DFT results

* Al5Rh4Ti (space group P4/mmm): rSCAN calculated energy gap 0.0 eV
* La6Bi3PTe2 (space group C2/m): AM05 (remark: doubtful: it includes the strain energy of another functional's geometry) E_form -1.3 eV/atom
* Sb3Ga3N5As (space group P3m1), P = 2 GPa: r2SCAN+D3(BJ) a-axis length 3.228 Å, unit-cell parameter c 22.13 Å, crystal density 5.984 g cm⁻³, mean nearest-neighbor separation 2.039 Å, distance from gallium to the closest atom in its first coordination shell 1.868 Å, maximum first-shell bond length around gallium 1.881 Å
* NiCoFe5Mn (space group Immm), biaxial ε∥ = +1.5%, (001) plane: DFT-PBEsol maximum first-shell bond length around iron 2.434 Å, lattice strain perpendicular to the (001) planes -1.800 %